monoclinic hafnia, Si atom occupying a Hf lattice site, overall spin moment 0 μB when the defect charge is 0, 1 μB when it is -1, metastable arrangement when it is 0 by HSE06 (remark: one vibration describes it poorly; from an extrapolated curve; such barriers missed their lab check, and real ones can be far lower) -> classical capture barrier from the configuration-coordinate curves (electron capture at charge 0) 0.35 eV, Marcus capture barrier (electron capture at charge 0) 0.15 eV
alpha-quartz SiO2 (P3221), C on Si's site, net spin 1 μB at charge -1 and 0 μB at charge -2 by DD-r2SCAN (remark: it has rearranged away from the named sites; one charge is never the lowest (negative U); the same atoms are lower as another defect; such barriers missed their lab check, and real ones can be far lower) -> classical capture barrier from the configuration-coordinate curves (electron capture at charge -1) 0.10 eV, Marcus capture barrier (electron capture at charge -1) 0.09 eV